Crystal & Case & Theory & Result \\
\hline
gaseous TeH(NCO)⁺ & doublet, cation of: hydrido(isocyanato)tellurium & ωB97X-D3(BJ) & r(Te-H) 1.657 Å; r(Te-N) 1.922 Å; hydrogen–tellurium–nitrogen angle 92 deg \\
N(ads) on bare W(110), atomic adsorption & adsorbate loading of 0.88 per nm² & r2SCAN+rVV10 & slab deformation energy 0.12 eV; interaction energy of the strained adsorbate and surface in the distortion/interaction analysis -7.08 eV; change in nonlocal dispersion energy on adsorption -0.12 eV; ZPE change on adsorption 0.08 eV; harmonic wavenumber of the highest-frequency adsorbate mode 577 cm⁻¹ \\